Computed values

We ran GGA-PBEsol on Bi2Te3 (Fdd2) ((100) in-plane biaxial strain of -1%) and found that its maximum distance from Bi to its first-shell neighbors is 3.302 angstrom and its strain component in the direction normal to (100) is 0.910 %.
We ran r²SCAN on Sc8AsPBi6 (Immm) ((100) in-plane biaxial strain of +1%) and found that its maximum distance from Bi to its first-shell neighbors is 3.137 angstrom and its strain component in the direction normal to (100) is -0.722 %.
We ran HSE06+D3 on Bi2Sb2STe5 (P2/m) ((001) in-plane biaxial strain of +1%) and found that its maximum distance from Bi to its first-shell neighbors is 3.179 angstrom and its strain component in the direction normal to (001) is -1.043 %.
We ran r2SCAN+D3(BJ) on Bi6S2Te7 (C2/m) ((100) in-plane biaxial strain of -1.5%) and found that its maximum distance from Bi to its first-shell neighbors is 3.274 angstrom and its strain component in the direction normal to (100) is 1.288 %.
When monoclinic SrBiO3 ((010) in-plane biaxial strain of +3%) is calculated with r²SCAN, the maximum distance from Bi to its first-shell neighbors is 2.392 angstrom and the strain component in the direction normal to (010) is -2.644 %.
We ran GGA-PBEsol on CuBiO2 (P21/m) ((001) in-plane biaxial strain of -2.25%) and found that its maximum distance from Bi to its first-shell neighbors is 2.671 angstrom and its strain component in the direction normal to (001) is 3.119 %.
We ran r²SCAN on Bi2SbS4 (Imma) and found that its maximum distance from Bi to its first-shell neighbors is 2.894 angstrom.
We ran r²SCAN on FeBi2O6 (Pnnm) (at p = 5 GPa) and found that its maximum distance from Bi to its first-shell neighbors is 2.274 angstrom and its dilatation ΔV/V is -5.140 %.
We ran GGA-PBEsol on Bi-IV ((010) in-plane biaxial strain of -0.75%) and found that its maximum distance from Bi to its first-shell neighbors is 3.675 angstrom and its strain component in the direction normal to (010) is 0.820 %.
We ran r²SCAN on ScBi3Ru2O9 (C2/m) (at p = 5 GPa) and found that its maximum distance from Bi to its first-shell neighbors is 3.045 angstrom and its dilatation ΔV/V is -3.094 %.
We ran HSE on LaBiO4 (C2/c) (uniaxial [010] strain of +0.5%) and found that its maximum distance from Bi to its first-shell neighbors is 2.352 angstrom and its mean transverse normal strain is -0.148 %.
When La6As2SbBi3 (C2/m) ((010) in-plane biaxial strain of +2%) is calculated with r²SCAN, the maximum distance from Bi to its first-shell neighbors is 3.397 angstrom and the strain component in the direction normal to (010) is -1.397 %.